Computed values

orthorhombic RbGd2F7 (No. 65) / r²SCAN / elastic stiffness constant C44: 3.3 GPa / elastic stiffness constant C55: 9.9 GPa / elastic stiffness constant C66: 19.1 GPa
orthorhombic BaB2Se6 (No. 64) / r²SCAN / bulk elastic modulus: 25 GPa